DFT results

Q: What does RPBE + harmonic transition-state theory on rescaled r²SCAN geometries and vibrations give for migration of the chlorine interstitial in trimolybdenum silicide (Mo3Si) (Pm-3n) (HCl and H2 partial pressures of 1 bar each, dilute-solution approximation, compound formation neglected) (remark: not checked against measurements; one hop wasn't confirmed by a DFT saddle, so a barrier may be higher)?
A: The log₁₀[Φ/(atoms m⁻¹ s⁻¹)] at 100 °C is -100.1, the log₁₀[Φ/(atoms m⁻¹ s⁻¹)] at 400 °C is -48.1 and the log₁₀[Φ/(atoms m⁻¹ s⁻¹)] at 800 °C is -23.9.